{"formula": "Li9Bi2Sb", "sg": "Immm, #71", "xc": "DFT (PBEsol)", "mean separation ⟨d⟩ between bismuth and its 8 closest neighbors [angstrom]": 2.871}